DFT results

Crystal  Case  Functional  Remark  log10 of the forward rate constant (s⁻¹) from the ZPE-corrected barrier at 125 °C  log10 of the forward rate constant (s⁻¹) from the ZPE-corrected barrier at 400 °C  log10(k_rev/s⁻¹) with zero-point energy correction at 125 °C  log10(k_rev/s⁻¹) with zero-point energy correction at 400 °C
N_3≡Si• centre close to the SiO2/Si3N4 interface  6.8 Å into the amorphous Si3N4 from interface 1, total charge 0, reaction: Si-H → bare Si + H on a nearby anion  r2SCAN + transition-state theory with a kT/h prefactor  one path at one site in one model; not checked against measurements  -20.5  -6.6  5.6  8.8
normal Si-O bond at the orthorhombic Hf0.5Zr0.5O2(100)/amorphous SiO2 interface  0.6 Å into the amorphous SiO2 from interface 1, total charge 0, reaction: among the atoms of Si-O + NH3, a step that breaks Hf-O, Hf-O and N-H and forms Hf-O and O-H  r2SCAN + transition-state theory with a kT/h prefactor  one path at one site in one model; a more direct path may be much lower; not checked against measurements  -20.7  -6.7  10.1  11.5